DFT results

[r²SCAN] tetragonal BaPr₂ZnO₅ (I4/mcm), at 300 K: median phonon MFP for thermal transport = 17 nm, median group velocity of heat-carrying phonons = 2.6 km/s, median τ of heat-carrying phonons = 6.4 ps
[r2SCAN+U] tetragonal TaVO₄ (I4₁md), at 300 K: median phonon MFP for thermal transport = 61 nm, median group velocity of heat-carrying phonons = 3.2 km/s, median τ of heat-carrying phonons = 14 ps
[r2SCAN+rVV10] monoclinic YSbS₃ (P2₁/m), at 300 K: median phonon MFP for thermal transport = 36 nm, median group velocity of heat-carrying phonons = 2.4 km/s, median τ of heat-carrying phonons = 14 ps
[r²SCAN] SrCrO4 (I41/a), at 300 K: median phonon MFP for thermal transport = 7.8 nm, median group velocity of heat-carrying phonons = 2.4 km/s, median τ of heat-carrying phonons = 3.1 ps
[r²SCAN] orthorhombic Mg₂GaSbN₄ (Pmn2₁), at 600 K: median phonon MFP for thermal transport = 130 nm, median group velocity of heat-carrying phonons = 3.7 km/s, median τ of heat-carrying phonons = 33 ps
[r2SCAN+rVV10] monoclinic niobium oxide dibromide (C2), at 300 K: median phonon MFP for thermal transport = 23 nm, median group velocity of heat-carrying phonons = 3.0 km/s, median τ of heat-carrying phonons = 8.8 ps
[r2SCAN+U] La2MnTiO6 (P21/c), at 600 K: median phonon MFP for thermal transport = 19 nm, median group velocity of heat-carrying phonons = 3.0 km/s, median τ of heat-carrying phonons = 5.1 ps
[r²SCAN] ZnIrSbO6 (P42nm), at 600 K: median phonon MFP for thermal transport = 31 nm, median group velocity of heat-carrying phonons = 3.3 km/s, median τ of heat-carrying phonons = 7.7 ps